freestanding (010)-oriented monoclinic ZrO2 (P21/c) thin film with a thickness of 6 cation layers, with 1 HCl taken up on each face per 27 Å² cell by r²SCAN+rVV10 (remark: not checked against measurements; sensitive to the arrangement of H; the k-mesh can miss a band edge) => ionisation energy (mean of both faces) 8.01 eV, electron affinity E_vac − E_C (avg. of both sides) 4.08 eV, calculated VBM–CBM gap (counting any surface states) 3.93 eV